First-principles data

Within BEEF-vdW, orthorhombic AlCo5 in Amm2, No. 38 (spins ferromagnetic) is found to have a density of states within about 0.2 eV of the Fermi energy of 1.012 states/eV per atom, a spin polarization near the Fermi level of -60.61 % and a maximum site-projected spin moment of 1.568 Bohr magnetons.
tetragonal Hf5Pd3 in P4/mmm, No. 123 was studied in DFT-r2SCAN, where its density of states within about 0.2 eV of the Fermi energy equals 0.717 states/eV per atom.
Within DFT-PBEsol, tetragonal AlFe2Rh2SiTi2 in P-4m2, No. 115 is found to have a density of states within about 0.2 eV of the Fermi energy of 0.564 states/eV per atom, a spin polarization near the Fermi level of 60.61 %, a Voigt–Reuss–Hill shear modulus of 74.43 GPa, an E_Hill of 201.0 GPa, a C11 of 347.8 GPa and a C12 of 123.8 GPa.
Within DFT-r2SCAN, Zr4Ru2NiGa in R-3m (+1.6% uniaxial strain along [0001], other dimensions held) is found to have a density of states within about 0.2 eV of the Fermi energy of 0.751 states/eV per atom, a ΔE vs. the undeformed cell of 2.666 meV atom⁻¹ and a stress along the uniaxial loading direction (positive for tension) of 3.079 GPa.
tetragonal Al4CoFe3 in P4/mmm, No. 123 (at 4 GPa) was studied in DFT-PBEsol, where its density of states within about 0.2 eV of the Fermi energy equals 0.876 states/eV per atom, its spin polarization near the Fermi level equals -63.88 %, its maximum site-projected spin moment equals 0.702 Bohr magnetons, its magnetocrystalline anisotropy energy E_MCA (positive favors an easy axis) equals -0.008 meV atom⁻¹, its magnetocrystalline anisotropy constant K (K > 0 for an easy axis) equals -0.116 MJ/m³ and its orbital moment of the most magnetic element equals 0.036 Bohr magnetons.
Within WC, tetragonal AgCuHgPbS4 in I-4, No. 82 is found to have a density of states within about 0.2 eV of the Fermi energy of 0.183 states/eV per atom.
Within DFT-r2SCAN, tetragonal Cu2MoPt3 in P4/mmm, No. 123 (+0.5% biaxial strain in the (001) plane) is found to have a density of states within about 0.2 eV of the Fermi energy of 0.575 states/eV per atom, a ΔE vs. the undeformed cell of 0.643 meV atom⁻¹ and a mean in-plane stress σ∥ (positive = tensile) of 1.268 GPa.
tetragonal Al3Co2Mn in P4/mmm, No. 123 was studied in PBEsol+SOC, where its density of states within about 0.2 eV of the Fermi energy equals 0.500 states/eV per atom, its maximum site-projected spin moment equals 1.943 Bohr magnetons and its maximum absolute m_orb over all atomic sites equals 0.035 Bohr magnetons.
Within MS-PBEl, hexagonal AlAuTi in P6_3/mmc, No. 194 (+1.5% biaxial strain in the (10-10) plane) is found to have a density of states within about 0.2 eV of the Fermi energy of 0.877 states/eV per atom, a ΔE vs. the undeformed cell of 5.200 meV atom⁻¹ and a mean in-plane stress σ∥ (positive = tensile) of 3.454 GPa.
tetragonal CoP2U in I4/mmm, No. 139 was studied in DFT-PBEsol, where its density of states within about 0.2 eV of the Fermi energy equals 1.273 states/eV per atom, its spin polarization near the Fermi level equals 38.02 %, its Voigt–Reuss–Hill shear modulus equals 76.78 GPa, its E_Hill equals 196.1 GPa, its C11 equals 269.2 GPa and its C12 equals 60.97 GPa.
monoclinic CuPbS3 in P2_1/m, No. 11 was studied in MS0 (remark: doubtful: the cell's symmetry or starting geometry may have kept it from a lower structure), where its density of states within about 0.2 eV of the Fermi energy equals 0.423 states/eV per atom.
cubic AlCo7 in Fm-3m, No. 225 (+1.6% biaxial strain in the (001) plane) was studied in DFT (LDA), where its density of states within about 0.2 eV of the Fermi energy equals 1.485 states/eV per atom, its spin polarization near the Fermi level equals -59.54 % and its maximum site-projected spin moment equals 1.408 Bohr magnetons.
trigonal MoN2V3 in P3m1, No. 156 was studied in MS1, where its density of states within about 0.2 eV of the Fermi energy equals 0.593 states/eV per atom.
tetragonal PdSn6 in P4/mmm, No. 123 was studied in DFT-PBEsol (remark: doubtful), where its density of states within about 0.2 eV of the Fermi energy equals 0.388 states/eV per atom.
Within BEEF-vdW, tetragonal CuMgO4Zn2 in I-42m, No. 121 (at 2 GPa) is found to have a density of states within about 0.2 eV of the Fermi energy of 0.664 states/eV per atom, a spin polarization near the Fermi level of -98.25 % and a maximum site-projected spin moment of 0.555 Bohr magnetons.
Within DFT-HSE06, orthorhombic O5PbRhSr2 in Immm, No. 71 (remark: doubtful: the k-mesh, or the interpolation on it, may be too coarse) is found to have a density of states within about 0.2 eV of the Fermi energy of 0.094 states/eV per atom.